DFT results

With r²SCAN+D4, we obtain for cubic RhSbTe in P2₁3, cubic a density of 8.83 g/cm³ and an energy above competing phases of -66 meV/atom. Experiment gives RhSbTe (pyrite type) a density of 8.96 g/cm³ (298 K, X-ray density).
With DFT-r2SCAN, we obtain for CaMnFeGe2 in P4/nmm a density of 5.47 g/cm³, an energy above competing phases of 35 meV/atom, a cohesive energy of 3.95 eV/atom and a states at Fermi level of 0.36 per eV per atom.
With DFT-PBEsol, we obtain for rock-salt PaN a density of 13.79 g/cm³, an energy above competing phases of -258 meV/atom and a states at Fermi level of 0.56 per eV per atom.
Calculations on FeBe in P4/mmm with DFT-r2SCAN yield a density of 5.62 g/cm³, an energy above competing phases of 78 meV/atom, a cohesive energy of 4.33 eV/atom and a states at Fermi level of 0.40 per eV per atom.
With DFT-r2SCAN, we obtain for orthorhombic BaRh₅P₃ in Cmcm, orthorhombic a density of 8.39 g/cm³, an energy above competing phases of 75 meV/atom, a cohesive energy of 5.24 eV/atom and a states at Fermi level of 0.35 per eV per atom.
Calculations on A-site-ordered perovskite CaMn₃V₄O₁₂ with DFT-r2SCAN yield a density of 4.98 g/cm³, an energy above competing phases of 3 meV/atom, a cohesive energy of 5.80 eV/atom and a states at Fermi level of 0.48 per eV per atom.
Calculations on C1b MnPtSn with DFT-r2SCAN yield a density of 10.25 g/cm³, an energy above competing phases of -17 meV/atom and a cohesive energy of 4.61 eV/atom.
Calculations on trigonal Sc₂C in P3̄m1, trigonal with DFT-r2SCAN yield a density of 3.13 g/cm³, an energy above competing phases of 26 meV/atom, a cohesive energy of 5.77 eV/atom and a states at Fermi level of 0.44 per eV per atom.
Calculations on tetragonal Sc₄AsS₃ in I4/mmm, tetragonal with DFT-r2SCAN yield a density of 3.95 g/cm³, an energy above competing phases of 9 meV/atom, a cohesive energy of 5.47 eV/atom and a states at Fermi level of 0.45 per eV per atom.
Calculations on shirokshinite (KNaMg₂Si₄O₁₀F₂) with DFT-r2SCAN yield a density of 2.90 g/cm³, an energy above competing phases of -30 meV/atom and a cohesive energy of 5.79 eV/atom.
Calculations on hexagonal KSnSb in P6₃mc, hexagonal with r²SCAN+rVV10 yield a density of 4.31 g/cm³, an energy above competing phases of -38 meV/atom and a cohesive energy of 2.82 eV/atom.
Calculations on stannite Cu2ZnSiTe4 in I-42m with DFT-r2SCAN yield a density of 5.71 g/cm³, an energy above competing phases of 12 meV/atom and a cohesive energy of 3.11 eV/atom. When it is measured, the density is 5.77 g/cm³ (stannite, 300 K, X-ray).
Calculations on cubic V₆FeNi in Pm3̄, cubic with DFT-r2SCAN yield a density of 7.01 g/cm³, an energy above competing phases of 0 meV/atom, a cohesive energy of 4.80 eV/atom and a states at Fermi level of 0.69 per eV per atom.
Calculations on NbTe5 in Cmcm with rev-vdW-DF2 yield a density of 6.51 g/cm³, an energy above competing phases of 65 meV/atom and a states at Fermi level of 0.53 per eV per atom.
Calculations on rhombohedral LiMgH₃ in R3c, rhombohedral with r²SCAN+rVV10 yield a density of 1.22 g/cm³, an energy above competing phases of 10 meV/atom and a cohesive energy of 2.44 eV/atom.
Calculations on monoclinic S₂N₂ in P2₁/c, monoclinic with rev-vdW-DF2 yield a density of 2.35 g/cm³ and an energy above competing phases of 674 meV/atom. Experimentally, it has a density of 2.22 g/cm³.
With DFT-r2SCAN, we obtain for orthorhombic Mn₂CoIn in Imm2, orthorhombic a density of 7.78 g/cm³, an energy above competing phases of 124 meV/atom, a cohesive energy of 3.44 eV/atom and a states at Fermi level of 0.35 per eV per atom.
With DFT-r2SCAN, we obtain for rhombohedral Ca₃YNi₈ in R3m, rhombohedral a density of 6.24 g/cm³, an energy above competing phases of 22 meV/atom, a cohesive energy of 4.15 eV/atom and a states at Fermi level of 0.94 per eV per atom.
Calculations on AlSiCN in P3m1 with DFT-r2SCAN yield a density of 3.16 g/cm³ and a cohesive energy of 5.63 eV/atom.
Calculations on rhombohedral LaAgO₂ in R3̄m, rhombohedral with DFT-r2SCAN yield a density of 5.95 g/cm³, an energy above competing phases of 23 meV/atom and a cohesive energy of 5.49 eV/atom.
With revTPSS, we obtain for full-Heusler Ni₂TiIn a density of 8.48 g/cm³ and a states at Fermi level of 0.89 per eV per atom.
Calculations on ThCu2Sn in P63/mmc with DFT-r2SCAN yield a density of 9.95 g/cm³, an energy above competing phases of -10 meV/atom, a cohesive energy of 4.67 eV/atom and a states at Fermi level of 0.12 per eV per atom.
With DFT-r2SCAN, we obtain for stannite Cu₂CdSnS₄ in I4̄2m, tetragonal a density of 4.78 g/cm³, an energy above competing phases of 6 meV/atom and a cohesive energy of 3.51 eV/atom. When it is measured, the density is 4.778 g/cm³ (stannite, 300 K, X-ray).
Calculations on orthorhombic MnFe₆Co₅ in Cmmm, orthorhombic with DFT-r2SCAN yield a density of 8.20 g/cm³, an energy above competing phases of 62 meV/atom, a cohesive energy of 4.71 eV/atom and a states at Fermi level of 0.46 per eV per atom.
Calculations on chalcopyrite LiGaTe₂ with r²SCAN+rVV10 yield a density of 4.67 g/cm³, an energy above competing phases of -20 meV/atom and a cohesive energy of 3.13 eV/atom.
Calculations on hexagonal Zr₄Ti₃ in P6₃/m, hexagonal with DFT-r2SCAN yield a density of 5.79 g/cm³, an energy above competing phases of 49 meV/atom, a cohesive energy of 5.21 eV/atom and a states at Fermi level of 0.97 per eV per atom.
With optB86b-vdW, we obtain for monoclinic Ge₃Se₄ in P2₁/c, monoclinic a density of 5.02 g/cm³ and an energy above competing phases of 33 meV/atom.
With r²SCAN+U, we obtain for mullite-type Bi₂Fe₄O₉ a density of 6.35 g/cm³. When it is measured, the density is 6530 kg/m³.
Calculations on tetragonal PbSnTe₂ in P4/mmm, tetragonal with r²SCAN+rVV10 yield a density of 7.31 g/cm³, an energy above competing phases of 8 meV/atom and a cohesive energy of 3.27 eV/atom.
With DFT-r2SCAN, we obtain for rhombohedral CaIrF₆ in R3̄, rhombohedral a density of 4.81 g/cm³, an energy above competing phases of -63 meV/atom and a cohesive energy of 4.45 eV/atom.
With r²SCAN+D4, we obtain for monoclinic ZnC₅PO₃NH₆Cl₂ in P2₁/c, monoclinic a density of 1.98 g/cm³ and an energy above competing phases of 173 meV/atom.
Calculations on orthorhombic Co₂MnSi in Imm2, orthorhombic with DFT-r2SCAN yield a density of 7.35 g/cm³, an energy above competing phases of 198 meV/atom, a cohesive energy of 4.63 eV/atom and a states at Fermi level of 0.51 per eV per atom.